crystal & symmetry & theory & ⟨d⟩ from the Zn site to its 3 NNs [Å] \\
\hline
monoclinic Zn$_{2}$PI & Cm & GGA-PBE & 2.514 \\
monoclinic Zn$_{3}$SnSe$_{3}$Te & Pm & rVV10 & 2.538 \\